First-principles data

C6H2B2Cl2S4 (P-1), at 2 GPa | GW (G0W0 from PBEsol) | calculated direct band gap: 4.802 eV
CrHgO2 (R-3m), spins parallel | LDA (VWN) | DOS near E_F (about ±0.4 eV): 0.512 states/eV per atom | DOS spin polarization near E_F: 85.87 % | largest single-site spin moment (m_max): 2.123 μ_B
C8H14O6Se2 (P-1, #2) | OFR2 (remark: doubtful) | hole effective mass (harmonic mean over directions): 4.054 m_0
Ga5Al2P3Sb4 (R3m), +3% biaxial strain in the (0001) plane, other dimensions held | GGA-PBEsol | E(ε) − E(0): 19.13 meV/atom | mean biaxial stress (tension positive): 3.933 GPa
CN2OS2 (P2_12_12_1, #19) | rev-vdW-DF2 | cell parameter a: 4.171 Å | b: 9.312 Å | c-axis lattice parameter: 10.65 Å | crystal density: 1.930 g/cm3 | average nearest-neighbor distance ⟨d_NN⟩: 1.419 Å
Sb3Se3O (P63/m), on the lattice of Bi3Se3O | GGA-PBEsol (remark: doubtful) | DOS near E_F (about ±0.4 eV): 0.290 states/eV per atom
Mn2Fe5Al (I4/mmm, #139) | GGA-PBEsol | K_0: 212 GPa
ZnY2SiN4 (I-42m, #121) | MS0 | hole effective mass (harmonic mean over directions): 1.594 m_0